Calculated properties

1. wurtzite-phase Al₀.₆₇Sc₀.₃₃N in which phosphorus occupies 2.08% of the anion positions, fully relaxed Al₃₂Sc₁₆PN₄₇ supercell, one special quasi-random structure: DFT (LDA) open-circuit longitudinal sound velocity along the c axis 8.58 km/s
2. reaction SiH2Cl2* → SiH2Cl* + Cl* on Si-terminated C54-TiSi2(111) precovered with 10.3 Cl per nm², cell cross-section 1.36 nm^2: harmonic transition-state theory on optB88-vdW//rev-vdW-DF2 (remark: the same calculation in rev-vdW-DF2 missed its lab check on clean surfaces' barriers; the layer has a lower arrangement that the search missed; the surface itself rearranges; counts from the reactant's rearranged layer; may include a further rebuilding of the surface; only an estimate, as no saddle converged) log10 γ (reaction probability per gas-phase collision with the surface, no blocking by the layer, 300 °C) -31.4
3. low-density a-InGaZnO₄ (ρ = 5.24 g/cm³), 13 O atoms (those within 4 Å of the defect) at an O vacancy holding one H (charge -1; as H on metal; the missing O was bonded to 2 In and 2 Zn; nearest metals Zn at 2.1 Å, In at 2.2 Å, In at 2.3 Å, Zn at 2.3 Å and Ga at 3.4 Å): DFT (r2SCAN) (remark: not checked against measurements; a learned potential made the glass; it may ionize in a larger cell; metals trap two of the electrons, and in HSE06 such forms are almost never as stable as charge +1; without the cell's charged background, about 0.2 eV higher per unit of positive charge) average initial-state O 1s core-level binding energy shift relative to the same atoms in the defect-free structure -0.04 eV
4. otherwise H-covered Si(110), band of the antisymmetric Si-Cl stretch of Cl bonded to Si (one mode per cell) at the reacting site after the step SiH2Cl2(g) → SiHCl2* + H* (at two bonded surface atoms (bare Ge and bare Ge)), 1.3 nm² cell: rev-vdW-DF2 (remark: not checked against measurements; the product may have lower forms) I_IR per cell (E ⊥ surface) 0.0 km/mol
5. gas-phase reaction Pt(CO)3(NMe3) → Pt(CO)2(NMe3) + CO: a collision-limit estimate on CCSD(T)//PBE0-D3(BJ) (remark: not checked against measurements) common logarithm of an upper bound on the high-pressure-limit rate constant in s⁻¹ at 200 °C 12.8
6. AlRu (Pm-3m), freestanding (100) thin film (t = 1.04 nm), 7 atomic layers, Al-terminated on both sides, ordered N adlayer of 5.6 atoms/nm² on the top surface, T = 300 K, transport along [011]: DFT (r2SCAN) (remark: not checked against measurements) ballistic conductance per unit width at E − E_F = -0.2 eV 9.77 G₀/nm, ballistic conductance per unit width at E − E_F = -0.1 eV 8.17 G₀/nm, ballistic conductance per unit width at E − E_F = +0.1 eV 6.99 G₀/nm, ballistic conductance per unit width at E − E_F = +0.2 eV 6.45 G₀/nm
7. bare W(110) versus amorphous Si₃N₄ with 4.3 NH₂ and 4.3 NH per nm², initial uptake of Mo(CO)6 after the inhibitor (dimethylamino)trimethylsilane (100 Pa; a layer with a one-molecule gap in each cell wherever it stays), precursor gas at 10 Pa: transition-state theory on rev-vdW-DF2//r2SCAN+rVV10 (no better than guessing on published processes) (remark: this method missed its lab check on sticking probabilities; first steps on ideal surfaces, not a film's selectivity; one patch of a glass that a learned potential made; the slab has a lower form; this approach missed its lab check on selectivity; uptake on W(110) may be too high) log10 of the uptake selectivity for W(110) over Si₃N₄ (ratio of rates) at 150 °C 13.2, log10 of the uptake selectivity for W(110) over Si₃N₄ (ratio of rates) at 250 °C 11.5, log10 of the uptake selectivity for W(110) over Si₃N₄ (ratio of rates) at 350 °C 10.3
8. RP Sr₂HfO₄, Pbca (No. 61), (001) film strained biaxially by -2%, axes of the Ruddlesden-Popper aristotype cell, a ≤ b: r2SCAN+rVV10 (remark: not checked against measurements) lattice parameter a 4.021 Å, lattice constant b 4.021 Å, lattice parameter c 12.944 Å, cell volume divided by the number of formula units 104.63 Å³, average M–X–M angle between connected octahedra 157.5 °